Calculated properties

[r2SCAN+U] Zn2Fe(PO4)2 (No. 2): C44 = 31.4 GPa, C55 = 18.3 GPa, C66 = 31.8 GPa, C14 = 7.9 GPa, C15 = 7.8 GPa, C16 = 0.3 GPa
[r²SCAN] Al2GeO4 (No. 40): C44 = 19.5 GPa, C55 = 57.2 GPa, C66 = 25.2 GPa
[r2SCAN+rVV10] scandium(III) telluride (Sc2Te3) (No. 12): C46 = 4.5 GPa
[r2SCAN+rVV10] C18H18N8Pd (No. 2): C45 = -7.9 GPa, C46 = -1.4 GPa, C56 = 2.1 GPa